Formula; Space group; Theory; Remark; Energy of formation [eV/atom]
YSc2N3; P-3m1, trigonal; DFT (PBE); -; -1.81
K2Pb2CS; P3m1, trigonal; DFT (PBEsol); doubtful: it includes the strain energy of another functional's geometry; 0.26
ZrWN2; P-6, hexagonal; DFT (PBEsol); doubtful: it includes the strain energy of another functional's geometry; -1.18
PbCdF4; P4/mmm, tetragonal; DFT-LDA; -; -2.37